Calculated properties

With SevenNet-0 (machine-learned potential), we obtain for Ni<sub>2</sub>GeSi (space group Pmn2<sub>1</sub>) (-2.4% uniaxial strain along [100]) an energy relative to the unstrained cell of 0.535 meV/atom and a uniaxial stress, positive in tension of -0.519 GPa.